Calculated properties

otherwise clean GaP(110) surface, reaction C2H5* + H* → C2H6(g) (recombinative desorption) at two bonded surface atoms (Ga-C2H5 and P-H), cell area 1.25 nm²
functional: HSE06-D3(BJ)//r2SCAN+rVV10
remark: its k-points omit Γ, so the gap may be too wide
lowest unoccupied level of the slab (after the step, with any gaseous product gone, relative to vacuum): -3.69 eV

a-SiO2 (4.1 OH/nm²), reaction O-H* + O-Sn(OH)3* → (O)2Sn(OH)2* + H2O (condensation; following O-H* + SnCl4 → O-SnCl3* + HCl and then O-SnCl3* + H2O → O-SnCl2(OH)* + HCl and then O-SnCl2(OH)* + H2O → O-SnCl(OH)2* + HCl and then O-SnCl(OH)2* + H2O → O-Sn(OH)3* + HCl; the grafted Sn is bonded to one O and one OH of the surface), cell area 1.45 nm²
functional: HSE06-D3(BJ)//r2SCAN+rVV10
remark: one patch of a glass that a learned potential made
lowest unoccupied level of the slab (after the step, with any gaseous product gone, relative to vacuum): -3.10 eV

a-InGaZnO4 (6.9 OH/nm²), reaction O-H* + InEt3 → O-InEt2* + C2H6 (first ligand exchange), cell area 1.16 nm²
functional: HSE06-D3(BJ)//r2SCAN+rVV10
remark: one patch of a glass that a learned potential made
lowest unoccupied level of the slab (after the step, with any gaseous product gone, relative to vacuum): -3.52 eV

OH/NH-terminated β-Si3N4(0001) (6.0 OH/nm², 6.0 NH/nm²), etch step (*N)Si(OH)3 + H2O(g) → *NH + Si(OH)4(g) (H2O breaking the last Si-N back bond; once the site has reacted with 2 H2O), cell area 1.50 nm²
functional: r2SCAN+rVV10
remark: one edge is a state of the slab's back; the reference surface relaxed to a lower form; the surface is metastable, as it has a lower form
lowest unoccupied level of the slab (after the step, with any gaseous product gone, relative to vacuum): -1.79 eV

Ge(110) surface with each topmost Ge atom bonded to one H atom, etch step (*Ge)(*GeH)2Ge• + CH3F(g) → (*Ge)(*GeH)2GeF + CH3(g) (the dangling bond taking F from CH3F), cell area 1.36 nm²
functional: HSE06-D3(BJ)//r2SCAN+rVV10
remark: its k-points omit Γ, so the gap may be too wide
lowest unoccupied level of the slab (after the step, with any gaseous product gone, relative to vacuum): -2.88 eV

Si(100)-(2×1), with one H on each dimer atom, reaction Si-H* + Al(OMe)3 → Si-Al(OMe)2* + MeOH (ligand exchange on a hydrogen-ended surface), 1.18 nm² cell
functional: HSE06-D3(BJ)//r2SCAN+rVV10
remark: its k-points omit Γ, so the gap may be too wide
lowest unoccupied level of the slab (after the step, with any gaseous product gone, relative to vacuum): -3.25 eV

otherwise H-passivated Si(110) surface, reaction CH3* + H* → CH4(g) (recombinative desorption) at two top atoms that face each other across a trough (Si-CH3 and Ge-H), cell area 1.25 nm²
functional: r2SCAN+rVV10
remark: its k-points omit Γ, so the gap may be too wide
lowest unoccupied level of the slab (after the step, with any gaseous product gone, relative to vacuum): -4.04 eV